Simulation summary

crystal & space group & functional & density of states within about 0.4 eV of the Fermi energy [states/eV per atom] \\
\hline
intermetallic YbPt$_3$ & Pm$\bar{3}$m & LDA (VWN) & 4.165 \\